First-principles data

Task: estimate the DFT (r2SCAN) result for Mn on Al's site in luzonite Ga3AlAs4 (P-43m) (an ordered alloy).
Answer: unpaired-electron count n_unp at a net charge of 0 4, unpaired-electron count n_unp at a net charge of -1 5, Mn local moment for q = 0 (PAW sphere) 3.94 μ_B and Mn local moment for q = -1 (PAW sphere) 4.23 μ_B